At the r2SCAN meta-GGA level, a nanosheet of In2PbF4 [I4/mmm, #139] (4 monolayers) shows an ionization energy of 4.72 eV.
According to HSE06 hybrid DFT, a (11-20)-oriented Ca3InO surface [P6_3/mmc, #194] (10.2 Å slab) (remark: doubtful: it includes the strain energy of another functional's geometry) has a surface formation energy of 0.90 J m-2.
According to PET-OMat-S (machine-learned potential), V2WFe4Ga [Pmmm, #47] has a bulk modulus B_0 of 195 GPa.
At the PBEsol+DMFT level, the point defect Fe(Au) in AuAl [Pnma, #62] (25% Fe-doped) shows a highest long-lived on-site d-electron moment in the paramagnetic (PM) phase of 1.246 μB and a largest instantaneous d-shell moment m_inst of 1.994 μB.
According to DFT (PBEsol), a (110)-oriented AgZn2Ga surface [P4/mmm, #123] (7.2 Å slab) has a WF of 4.43 eV.
At the r2SCAN meta-GGA level, ordered Ta0.5Nb0.5W3 [P4/mmm, #123] shows a length of lattice vector a of 4.517 Å and a lattice constant c of 6.391 Å.
According to r²SCAN+D3(BJ), 1T-VSe2 [P-3m1, #164] has a net spin moment of 0.35 μB per atom.
According to DFT-LDA, a (010)-oriented ZrGeO4 surface [P2_1/c, #14] (7.0 Å slab) has a calculated E_g of 2.56 eV.
At the DFT (PBEsol) level, the neutral point defect Cu(Mg) in MgAu3Cu [C2/c, #15] (30-atom supercell) shows a mean density of states in a window of roughly ±0.4 eV centred on E_F of 0.297 states/eV per atom.
At the vdW-DF-C09 level, Rh2NiZn3 [P4/mmm, #123] shows a mean density of states in a window of roughly ±0.4 eV centred on E_F of 0.651 states/eV per atom.
At the HSE06 hybrid DFT level, a (001)-oriented CaScCuSe3 surface [P2_1/m, #11] (16.9 Å slab) shows a surface formation energy of 0.33 J m-2.
At the r2SCAN meta-GGA level, NbMo2Rh [Ama2, #40] shows a length of lattice vector a of 5.006 Å, a unit-cell parameter b of 7.145 Å, a lattice constant c of 7.073 Å, a density ρ of 10.18 g/cm^3, an average nearest-neighbour interatomic distance of 2.571 Å and an average distance from Rh to its 12 nearest neighbors of 2.808 Å.